Simulation summary

InN(11-20) [P6_3mc] with a CoCr2O4(100) [Fd-3m] overlayer by r2SCAN+rVV10 with HSE06 band edges => VBO (film relative to the substrate) -0.0804 eV, CBO (film relative to the substrate) 3.09 eV
KNbO3/LaSc0.75In0.25O3 heterostructure, pseudomorphic on BaHf0.25Ti0.75O3(001) by a dielectric-dependent hybrid + spin-orbit coupling (remark: this method failed a lab check: barrier for electrons) => CBO (second layer relative to the first layer) 3.43 eV
Tl2O(0001) [R-3m] with a MgI2(0001) [P-3m1] overlayer by r2SCAN+rVV10 with HSE06 band edges => VBO (film relative to the substrate) -1.62 eV, CBO (film relative to the substrate) 1.56 eV
amorphous TaYO4/4H-SiC interface by dielectric-dependent PBE0 (remark: a learned potential made the glass) => computed Eg (insulator) 5.93 eV
Pnma GdAlO3(100) on Cmc21 Si2N2O(110) by r2SCAN+rVV10 with HSE06 band edges (remark: 4f levels left out) => VBO (film relative to the substrate) -1.04 eV, CBO (film relative to the substrate) -0.858 eV
MoTeS/WSSe vdW heterojunction by HSE06 with r2SCAN's spin-orbit shift => computed band gap Eg of the bottom layer 1.90 eV, computed band gap Eg of the top layer 1.49 eV
film of SrCN2(01-12) [R-3m] on Ga2Se3(010) [Cc] by r2SCAN+rVV10 => work of interfacial separation 0.977 J/m², closest atomic contact across the interface 2.00 Å, dipole potential step across the interface -1.64 eV
film of ScF3(110) [Pm-3m] on RhF3(10-14) [R-3c] by r2SCAN+rVV10 => work of interfacial separation 1.91 J/m², closest atomic contact across the interface 1.95 Å, dipole potential step across the interface 1.23 eV
film of SrSn(010) [Cmcm] on SrO(100) [Fm-3m] by r2SCAN+rVV10 => closest atomic contact across the interface 2.56 Å, dipole potential step across the interface 1.23 eV
Al3Zn2La3 in Cmcm by r²SCAN => atomic volume 24.6 Å^3/atom
Pm-3m Fe4N(100) on I-42d CuAlTe2(001) by r2SCAN+rVV10 with HSE06 band edges (remark: this method failed a lab check: a barrier's change between two metals on one substrate) => Schottky barrier to the conduction band 1.68 eV, Schottky barrier to the valence band 0.431 eV
Bi2Al4O9(010) [Pbam] covered by Au(111) [Fm-3m] by r2SCAN+rVV10 with HSE06 band edges (remark: this method failed a lab check: a barrier's change between two metals on one substrate) => Schottky barrier to the conduction band 1.64 eV, Schottky barrier to the valence band 2.22 eV
Fm-3m SrTe(100) on Fm-3m RbBr(100), fit 2 by r2SCAN+rVV10 => work of interfacial separation 0.212 J/m², closest atomic contact across the interface 3.36 Å, dipole potential step across the interface 0.461 eV
Ti-terminated Ti3SiC2(0001) covered by Cu(111) by r2SCAN+rVV10 => work of separation (WoS) 4.19 J/m², min(W_sep, 2γ_metal) 3.71 J/m², wetting angle 0 °, separation between the metal and substrate slabs 2.30 Å
film of K(110) [Im-3m] on NdCd(110) [Pm-3m], coincidence cell 2 by r2SCAN+rVV10 => work of interfacial separation 0.640 J/m², closest atomic contact across the interface 3.40 Å, Φ(film) − Φ(substrate) -1.11 eV
K2RbCsGe9 in I4mm by r2SCANh => E_form -0.13 eV/atom
V3Si on SiGe(001) by r²SCAN => interfacial energy γ 1.06 J/m²
Fm-3m BaF2(111) on R-3m GeSb2Te4(0001) by r2SCAN+rVV10 with HSE06 band edges => VBO (film relative to the substrate) -4.41 eV, CBO (film relative to the substrate) 4.19 eV
C2/m TaTe2(20-1) on Pm-3m Ca3SnO(100) by r2SCAN+rVV10 => closest atomic contact across the interface 3.04 Å, dipole potential step across the interface 2.84 eV
film of Ta2O5(100) [C2/c] on HfO2(110) [Fm-3m] by r2SCAN+rVV10 => work of interfacial separation 2.00 J/m², closest atomic contact across the interface 1.99 Å, dipole potential step across the interface 2.04 eV
CaSb2O6(10-12) [P-31m] covered by CoSn2(101) [I4/mcm] by r2SCAN+rVV10 with HSE06 band edges (remark: this method failed a lab check: a barrier's change between two metals on one substrate) => Schottky barrier to the conduction band 0.734 eV, Schottky barrier to the valence band 4.07 eV
L10 NiCo in P4/mmm by r²SCAN => shear modulus 91 GPa, Young's modulus (Y) 240 GPa; vs measured: NiCo (fcc, Fm-3m): shear modulus 69.6 GPa, Young's modulus 183.4 GPa (tensile test)
film of NdTe(100) [Fm-3m] on AlGaN2(010) [Pmc2_1] [wurtzite (10-10)] by r2SCAN+rVV10 => closest atomic contact across the interface 2.43 Å, dipole potential step across the interface -1.03 eV
Cu2ZnGeSe4(001) [I-42m] with a RbF(100) [Fm-3m] overlayer by r2SCAN+rVV10 with HSE06 band edges => VBO (film relative to the substrate) -4.17 eV, CBO (film relative to the substrate) 2.78 eV